DFT results

Compound, Space group, Theory, Remark, Result
Au2Ir2Cr3, P2/m, DFT (r2SCAN), -, largest atomic moment 3.41 μB; magnetisation 0.00 T; size of the spin polarisation at Fermi level 0.00 %
ZrCr2C6Te4, P-3m1, DFT (r2SCAN), the magnetic order is undecided, largest atomic moment 3.46 μB; magnetisation 0.28 T; size of the spin polarisation at Fermi level 38 %; lead of parallel spins over the best other order 0.0 meV per magnetic atom
LiMg7GeV15O32, Cm, r2SCAN+U, -, largest atomic moment 1.52 μB; magnetisation 0.00 T; lead of parallel spins over the best other order -31 meV per magnetic atom
Pd4Ni12B, Cmcm, DFT (r2SCAN), the magnetic order is undecided, largest atomic moment 0.93 μB; magnetisation 0.00 T; size of the spin polarisation at Fermi level 0.00 %; lead of parallel spins over the best other order -1 meV per magnetic atom
Sr5CuIn2, Ima2, DFT (r2SCAN), -, largest atomic moment 0.09 μB; magnetisation 0.01 T; size of the spin polarisation at Fermi level 25 %; lead of parallel spins over the best other order 20 meV per magnetic atom
Cu10Ag12Li12Se3I32, P2, r2SCAN+rVV10, the magnetic order is undecided, largest atomic moment 0.12 μB; magnetisation 0.01 T; size of the spin polarisation at Fermi level 18 %; lead of parallel spins over the best other order 2 meV per magnetic atom
RuCrLa2O6, P2_1/c, DFT (r2SCAN), -, largest atomic moment 2.33 μB; magnetisation 0.19 T; lead of parallel spins over the best other order -27.4 meV per magnetic atom
CuIr, R-3m, DFT (r2SCAN), the magnetic order is undecided, largest atomic moment 0.29 μB; magnetisation 0.16 T; size of the spin polarisation at Fermi level 9 %; lead of parallel spins over the best other order 3 meV per magnetic atom